Formula, Case, Method, Remark, Energy of the equally strained crystal that it was cut from relative to the bulk monoclinic (P21/c) phase without strain [meV per cation]
a free-standing (001) film of 6 cation layers cut from polar orthorhombic (Pca21) HfO2, "polar axis c, at +1.5% biaxial strain, bare, faces named by its polarization as cut", r²SCAN+rVV10, not checked against measurements, 67.4